Calculated properties

[PBE] Sr2TiSnO6 [P4/mmm], on the lattice of Ba2TiSnO6: shear modulus (Hill average) = 82.34 GPa, Young's modulus (Hill average) = 201.0 GPa, elastic constant C11 = 224.1 GPa, elastic constant C12 = 66.75 GPa, elastic constant C13 = 66.98 GPa
[PET-OMat-S (machine-learned potential)] MgNiFe4O8 [F-43m]: shear modulus (Hill average) = 72.27 GPa, Young's modulus (Hill average) = 142.7 GPa, elastic constant C11 = 109.8 GPa, elastic constant C12 = 14.64 GPa, elastic constant C44 = 95.61 GPa, Poisson's ratio (Hill average) = -0.013
[SevenNet-l3i5 (machine-learned potential)] SrBaZr2O6 [Pmm2]: shear modulus (Hill average) = 73.61 GPa, Young's modulus (Hill average) = 188.0 GPa, Poisson's ratio (Hill average) = 0.277, longitudinal speed of sound in a polycrystal = 6.576 km/s, transverse speed of sound in a polycrystal = 3.651 km/s, elastic Debye temperature = 489.4 K
[PET-OMat-S+D3(BJ) (machine-learned potential)] Y2ScInN4 [R3m]: shear modulus (Hill average) = 104.0 GPa, Young's modulus (Hill average) = 258.9 GPa, elastic constant C11 = 325.4 GPa, elastic constant C12 = 99.47 GPa, elastic constant C13 = 87.92 GPa, elastic constant C33 = 319.6 GPa
[MACE-MPA-0+D3(BJ) (machine-learned potential)] elpasolite Cs2LiLaI6: shear modulus (Hill average) = 8.04 GPa, Young's modulus (Hill average) = 20.82 GPa, elastic constant C11 = 27.36 GPa, elastic constant C12 = 11.68 GPa, elastic constant C44 = 8.18 GPa
[PET-OMat-S (machine-learned potential)] MnCoPt3Ni3 [P-4m2]: shear modulus (Hill average) = 82.56 GPa, Young's modulus (Hill average) = 213.8 GPa, elastic constant C11 = 238.1 GPa, elastic constant C12 = 150.9 GPa, elastic constant C13 = 133.9 GPa, elastic constant C33 = 250.6 GPa
[PBE] Al2NP [P3m1]: shear modulus (Hill average) = 58.15 GPa, Young's modulus (Hill average) = 148.6 GPa, elastic constant C11 = 182.5 GPa, elastic constant C12 = 73.22 GPa, elastic constant C13 = 61.85 GPa, elastic constant C33 = 247.7 GPa
[SevenNet-l3i5 (machine-learned potential)] ScBi2TiO6 [R3]: shear modulus (Hill average) = 30.98 GPa, Young's modulus (Hill average) = 78.00 GPa, elastic constant C11 = 123.9 GPa, elastic constant C12 = 62.51 GPa, elastic constant C13 = 25.10 GPa, elastic constant C33 = 60.89 GPa
[PET-OMat-S+D3(BJ) (machine-learned potential)] CaCdI4 [C2/m]: shear modulus (Hill average) = 6.61 GPa, Young's modulus (Hill average) = 17.12 GPa
[PET-OMAD-S (machine-learned potential)] ordered Ge1.5Si1.5N4 [C2]: shear modulus (Hill average) = 119.0 GPa, Young's modulus (Hill average) = 302.8 GPa
[PET-OMAD-S (machine-learned potential)] SnHfN2 [Ima2]: shear modulus (Hill average) = 28.51 GPa, Young's modulus (Hill average) = 76.82 GPa, Poisson's ratio (Hill average) = 0.347, longitudinal speed of sound in a polycrystal = 3.873 km/s, transverse speed of sound in a polycrystal = 1.873 km/s, elastic Debye temperature = 245.6 K
[MACE-MPA-0 (machine-learned potential)] Mg4SnSiO8 [F-43m]: shear modulus (Hill average) = 80.66 GPa, Young's modulus (Hill average) = 206.7 GPa, elastic constant C11 = 238.2 GPa, elastic constant C12 = 117.6 GPa, elastic constant C44 = 98.01 GPa, Poisson's ratio (Hill average) = 0.282
[PBE] rock-salt InN [Fm-3m], on the lattice of ScN: shear modulus (Hill average) = 141.1 GPa, Young's modulus (Hill average) = 365.0 GPa, elastic constant C11 = 500.1 GPa, elastic constant C12 = 191.6 GPa, elastic constant C44 = 132.9 GPa
[MACE-MPA-0 (machine-learned potential)] Ru2PtNiAl4 [P4/mmm]: shear modulus (Hill average) = 96.29 GPa, Young's modulus (Hill average) = 248.6 GPa, elastic constant C11 = 319.4 GPa, elastic constant C12 = 144.1 GPa, elastic constant C13 = 134.7 GPa, elastic constant C33 = 319.9 GPa
[MACE-MPA-0 (machine-learned potential)] MnFeNi2 [Pmmm]: shear modulus (Hill average) = 89.03 GPa, Young's modulus (Hill average) = 223.8 GPa, Poisson's ratio (Hill average) = 0.257, longitudinal speed of sound in a polycrystal = 5.764 km/s, transverse speed of sound in a polycrystal = 3.298 km/s, elastic Debye temperature = 482.3 K
[PBEsol] SnSi2 [I-4m2]: shear modulus (Hill average) = 43.21 GPa, Young's modulus (Hill average) = 107.6 GPa, elastic constant C11 = 134.3 GPa, elastic constant C12 = 28.18 GPa, elastic constant C13 = 49.06 GPa